the study of doping limits (r2SCAN, against HSE06's band edges) gives scheelite SrWO4 [I41/a] a lowest Fermi level attainable by p-type doping, referenced to the VBM of 1.25 eV. the study of doping limits (r2SCAN+rVV10, against HSE06's band edges) gives Bi2SeS2 [Pnma] a lowest Fermi level attainable by p-type doping, referenced to the VBM of 0.38 eV, an n-type doping limit (E_CBM − E_F) of 0.10 eV and a max(n-type doping limit below CBM, p-type doping limit above VBM) of 0.38 eV. the study of doping limits (r2SCAN+rVV10, against HSE06's band edges) predicts that BiInTe [Pbam] has a lowest Fermi level attainable by p-type doping, referenced to the VBM of -0.18 eV and an n-type doping limit (E_CBM − E_F) of -0.31 eV. the study of doping limits (r2SCAN, against HSE06's band edges) predicts that BiTa7O19 [P-6c2] has a lowest Fermi level attainable by p-type doping, referenced to the VBM of 1.68 eV.